formula & space group & system & functional & remark & result \\
\hline
Al7BN8 & Cm & In on B's site, an ordered alloy & DD-RSH-CAM & the carriers may be the host's own; a charge may not be stable & transition level above valence band (0/-2) 5.34 eV; transition level below conduction band (0/-2) 0.58 eV \\
one Ne atom on free-standing monolayer 1H-MoS2 with O in place of one S of the upper face & - & at the TS for diffusion through the layer & r2SCAN+rVV10 & bonds of the sheet break open; new bonds form within the sheet & harmonic wavenumber of the guest with the sheet held still (highest mode) 408 cm-1; harmonic wavenumber of the guest with the sheet held still (2nd highest mode) 215 cm-1; imaginary wavenumber along the path with the sheet held still 107 cm-1 \\
a-In–Ga–Zn–O with cation ratio In:Ga:Zn = 1:3:6 & - & O atom (neighbours Ga at 1.87 Å (which has 4 O), Zn at 1.95 Å (4 O), Zn at 2.10 Å (4 O), Zn at 2.11 Å (4 O)), no defects, quench #4, broadening = 1 eV, energy calibrated to expt. ZnO peak & r2SCAN with a full core hole & not checked against measurements; a learned potential made the glass & peak cross-section of the O K-edge absorption (1st of 4 peaks) 1.41 Mb; peak cross-section of the O K-edge absorption (2nd of 4 peaks) 0.88 Mb; peak cross-section of the O K-edge absorption (3rd of 4 peaks) 0.40 Mb; peak cross-section of the O K-edge absorption (4th of 4 peaks) 0.43 Mb \\
Si(110) covered with hydrogen except at the reacting site & - & band of the wag of SiH2 bonded to two Si (one mode per cell) at the reacting site after the step Si2H6(g) → Si2H5* + H* (at two bonded surface atoms (bare Si and bare Si)), cell area 1.3 nm² & rev-vdW-DF2 & not checked against measurements; the product may have lower forms & infrared intensity (per cell, field normal to the surface) 61 km/mol \\
free pair of neutral zinc and rhodium atoms & - & lowest potential curve found, separated-atom asymptote set to zero & scalar-relativistic PBE0 & not checked against measurements & interaction energy (1.3 Å apart) 35.12 eV; interaction energy (1.4 Å apart) 21.96 eV; interaction energy (1.5 Å apart) 13.58 eV; interaction energy (1.6 Å apart) 8.201 eV; interaction energy (1.8 Å apart) 2.293 eV; interaction energy (2 Å apart) -0.098 eV \\
the reaction IrI* → Ir* + I* on Si-terminated IrSi(011) (axes b < a < c) & - & - & optB88-vdW//rev-vdW-DF2 & this method puts whole depositions too far uphill & reaction energy (each species adsorbed separately) 0.51 eV \\
hydroxylated α-cristobalite SiO$_2$(101) with 4.9 single silanols per nm² & - & reaction O-Hf(NEtMe)3* + HCOOH → O-Hf(NEtMe)2(O2CH)* + HNEtMe (co-reactant's ligand exchange; following O-H* + Hf(NEtMe)4 → O-Hf(NEtMe)3* + HNEtMe; the grafted Hf is bonded to one O and one OH of the surface), 1.63 nm² surface cell & r2SCAN+rVV10 & other bonds change too & zero-point correction to the reaction energy (from the separated reactants to the separated products) 0.10 eV \\
short-circuited Mo/o-Hf$_{0.5}$Zr$_{0.5}$O$_2$/Mo heterostructure (polar Pca2_1 phase, all layers (001)-oriented) & - & monodomain ferroelectric 8 cation layers thick, bcc Mo strained to be commensurate with it, ordered cation sublattice, sharp interfaces, zero of polarization at cubic fluorite & PBEsol with a finer k-mesh on r2SCAN+rVV10 geometries & the same calculation in HSE06 missed its lab check; the electrode is strained by up to 5.6% & electron barrier (interface that the polarization points away from) 1.25 eV; electron barrier (interface that the polarization points toward) 1.51 eV; hole barrier (interface that the polarization points away from) 2.78 eV; hole barrier (interface that the polarization points toward) 2.52 eV \\